First-principles data

We ran BEEF-vdW on ordered SrBr₀.₅Cl₀.₅I (space group Cm, monoclinic) and found that its volume is 44.5 Å³ per atom.
We ran PBEsol on α-AlNaO₂ and found that its volume is 9.5 Å³ per atom.